First-principles data

Compound, Space group, Method, Remark, Mixing energy relative to GaAl₅As₆ and GaB₅As₆ in the Cm structure [meV per atom]
GaAlB₄As₆, No. 8, rev-vdW-DF2, doubtful: it includes the strain energy of another functional's geometry, 60.67